{"formula": "diamond cubic Si", "sg": "Fd-3m", "case": "Pd on Si's site next to interstitial H, net spin 1 μB at charge 0 and 0 μB at charge -1", "xc": "HSE06 hybrid DFT", "remark": "the spin is unsure; such energies were too low in their lab check", "vertical emission energy if radiative (electron capture at charge 0) [eV]": 0.14, "vertical photoionization energy (electron release from charge -1) [eV]": 0.52, "vertical emission energy if radiative (hole capture at charge -1) [eV]": 0.62, "vertical photoionization energy (hole release from charge 0) [eV]": 1.00}